Simulation summary

[rev-vdW-DF2] Ti4AuAsN2 (P-6m2, #187), (11-20) face, d_slab = 7.7 Å: electronic density of states near the Fermi level (within about 0.2 eV) = 0.572 states/eV per atom
[PBEsol] Ag2SiTe3 (P2_1/c, #14): lowest Γ-point phonon frequency excluding acoustic modes (imaginary reported as negative) = 28.40 cm⁻¹
[HSE06] Nb4V2C3 (niobium vanadium carbide), slab model of the (10-10) surface, ~9 Å thick ({11-20} of the parent hexagonal lattice), outermost Nb replaced by Hf: computed VBM–CBM gap = 0.00 eV
[HISS] Hg2Zn3Se2Te3 (R3m), (11-20) surface, 8.6 Å film: computed VBM–CBM gap = 2.10 eV
[HSE06] Sr3Pd4Sb4 (Pmmm), neutral Sr vacancy (12-fold site), 33-atom cell, from the pure elements (remark: doubtful: it includes the strain energy of another functional's geometry): E_f = 3.90 eV
[optPBE-vdW] NiAgCu2Al6 intermetallic (Cm, #8), (010) face, d_slab = 4.1 Å: work function Φ = 4.64 eV
[WC] La2Cu4Zn3In (P-4m2): electronic density of states near the Fermi level (within about 0.4 eV) = 0.672 states/eV per atom
[PBEsol] Cs4RbCuSb2 (cesium rubidium copper antimonide) (R-3m, #166): average electron effective mass = 0.20 m_0
[MACE-MPA-0 (machine-learned potential)] MnFeAu4Ag12 intermetallic (P-1, #2): ΔH_f = 0.04 eV per atom
[r2SCAN+rVV10] Hf3Zr2VN6 (hafnium zirconium vanadium nitride) (P4mm, #99), neutral Vac_Hf (site 3 of 3), 48-atom supercell (remark: not the ground state): electronic density of states near the Fermi level (within about 0.4 eV) = 0.310 states/eV per atom, spin polarisation of the electronic states near the Fermi level = 26.45 %, maximum local spin moment = 1.889 Bohr magnetons
[mBEEF] Ti4NbN5 (titanium niobium nitride) (Fmmm, #69): electronic density of states near the Fermi level (within about 0.4 eV) = 0.434 states/eV per atom
[r2SCAN] trirutile NiTa2O6, Sc_Ta, site fraction 1/8: total spin moment m_s of the cell = 6 Bohr magnetons, maximum local spin moment = 1.672 Bohr magnetons
[r2SCAN] MoBiO4 (molybdenum bismuth oxide) (Pnc2, #30), (010) face, d_slab = 5.4 Å: net magnetic moment μ = 0.16 Bohr magnetons per atom
[r2SCAN+SOC] Rb4CdCl6 (rubidium cadmium chloride) (R-3c, #167), Na_Rb (8-fold site), site fraction 1/16 (remark: doubtful: it includes the strain energy of another functional's geometry): ΔE_sub = 0.85 eV
[r2SCAN] MnFe3 intermetallic (P4/mmm, #123), (110) face, d_slab = 5.9 Å: electronic density of states near the Fermi level (within about 0.2 eV) = 0.906 states/eV per atom, spin polarisation of the electronic states near the Fermi level = -53.94 %, maximum local spin moment = 3.336 Bohr magnetons
[PBEsol] LaCu2F6 (lanthanum copper fluoride) (C2/m, #12), (010) face, d_slab = 8.1 Å: maximum local spin moment = 0.523 Bohr magnetons
[r2SCAN] Cu6InSi (Pmm2), neutral In vacancy, 32-atom cell, from the pure elements: E_f = 1.39 eV
[PBEsol] YSc2InN4 (yttrium scandium indium nitride) (C2/m, #12), neutral V_N (next to 1 In, 3 Sc and 2 Y), 32-atom supercell, elemental reference states: E_f = 2.81 eV
[r2SCAN] WTi2O6 (tungsten titanium oxide) (P-31m, #162), (10-10) face, d_slab = 12.9 Å: net magnetic moment μ = 0.22 Bohr magnetons per atom
[HSE12s+SOC] Y3PtIn3Sn2 intermetallic, slab model of the (10-10) surface, approximately 13 Å thick, indexed in the ordered unit cell, with Ge on the outermost Sn sites: computed VBM–CBM gap = 0.00 eV
[PBEsol] Tl2HfCl4Br2 (C2/m): computed VBM–CBM gap = 3.24 eV
[PBEsol] Mg2YPd4Al intermetallic (R-3m, #166), (10-10) face, d_slab = 3.9 Å: work function Φ = 3.59 eV
[r2SCAN] AlSiP3 (Pnma, #62), (001) face, d_slab = 6.1 Å: γ_surf = 0.48 J/m²
[PBEsol] La3Pd4Ge4 (lanthanum palladium germanide) (C2/m, #12), Ga_Ge (5-fold site), site fraction 1/12: electronic density of states near the Fermi level (within about 0.4 eV) = 0.655 states/eV per atom
[vdW-DF-cx] AgCoF4 (silver cobalt fluoride) (P2/m, #10), Ni_Co, site fraction 1/4 (remark: doubtful: it includes the strain energy of another functional's geometry): ΔE_sub = 0.42 eV
[PET-MAD-S 1.6 (machine-learned potential)] La3As2S (P-3m1): V/N = 28.0 Å³ per atom
[HSE06] MgLa2Ga2 intermetallic, slab model of the (100) surface, thickness ≈ 8 Å, indices referred to the ordered cell: electronic density of states near the Fermi level (within about 0.2 eV) = 0.562 states/eV per atom
[HSE06] Nb4GeSe8 (C2/m): electronic density of states near the Fermi level (within about 0.4 eV) = 0.391 states/eV per atom
[r2SCAN+D3(BJ)] ReCl2Br2 (Immm, #71), neutral Br_i, 30-atom supercell: maximum host-atom displacement Δr_max = 1.580 Å
[vdW-DF3-opt2] L12 TaRh3 (Pm-3m, #221), Zr_Ta, site fraction 1/8 (remark: doubtful: it includes the strain energy of another functional's geometry): ΔE_sub = -0.45 eV
[PBEsol] LiTcF6 (lithium technetium fluoride) (Fm-3m, #225), neutral H_i, 32-atom supercell, elemental reference states (remark: doubtful: a missing or small moment may come from starting with too little spin, or none): E_f = 2.82 eV
[r2SCAN+D3(BJ)] UO2F2 (R-3m, #166), 2D sheet, 3-layer slab: computed direct gap E_g,dir = 2.754 eV